Simulation summary

Calculations on MoF$_6$ adsorbed on Mo(110) with an Zn precoverage of 14.3 nm⁻² (A = 1.12 nm²) with r²SCAN+rVV10//rev-vdW-DF2 (remark: the same calculation in rev-vdW-DF2 missed its lab check on clean surfaces) yield an adsorption energy, with more negative values meaning stronger binding of -2.36 eV and a change in adsorption energy relative to the clean surface (positive = weaker binding) of 1.01 eV.
With r²SCAN+rVV10, we obtain for 1,5-cyclooctadiene adsorbed on α-cristobalite SiO2(101) with 4.9 single silanols per nm² (molecular adsorbate, areal density 0.61 nm⁻²) (remark: this method missed its lab check) an E$_{ad}$ (negative values indicate attraction to the surface) of -0.76 eV.
With RPBE-D3//r²SCAN+rVV10, we obtain for BF$_3$ adsorbed on chlorinated m-HfO$_2$($\bar{1}$11) (2.3 nm⁻² terminal Cl, 6.9 nm⁻² bridging Cl) (molecular adsorbate, areal density 0.76 nm⁻²) (remark: not checked against measurements) an E$_{ad}$ (negative values indicate attraction to the surface) of -0.19 eV.
Calculations on Cl$_2$/H(1 ML, fcc)/Ru(0001) (molecular adsorbate, areal density 0.99 nm⁻²) with rev-vdW-DF2 (remark: not checked against measurements; at best metastable, as a reacted form is lower in r2SCAN+rVV10) yield an E$_{ad}$ (negative values indicate attraction to the surface) of -0.28 eV.
Calculations on AlMe2Cl-adsorbed Si(111) slab with one F atom on each top Si atom (molecular adsorbate, areal density 0.87 nm⁻²) with ωB97M-V//r²SCAN+rVV10 (remark: not checked against measurements; an idealized termination; counts from the monomer, though the vapour can be largely dimers; at best metastable, as a reacted form is lower in r2SCAN+rVV10) yield an E$_{ad}$ (negative values indicate attraction to the surface) of -0.51 eV.
With ωB97M-V//r²SCAN+rVV10, we obtain for HCOOH adsorbed on fluorinated α-Al2O3(0001), with 15.3 bridging F per nm² (coverage 0.73 per nm², intact) (remark: not checked against measurements) an E$_{ad}$ (negative values indicate attraction to the surface) of -0.27 eV.
Calculations on SiMe2Cl2 adsorbed on hydroxylated monoclinic ZrO2(-111), with 4.5 bridging OH per nm² (coverage 0.75 per nm², intact) with RPBE-D3//r²SCAN+rVV10 (remark: not checked against measurements; partly dissociated, with a bond stretched by over 18%; at best metastable, as a reacted form is lower in r2SCAN+rVV10; a bond of the surface opens) yield an E$_{ad}$ (negative values indicate attraction to the surface) of -0.48 eV.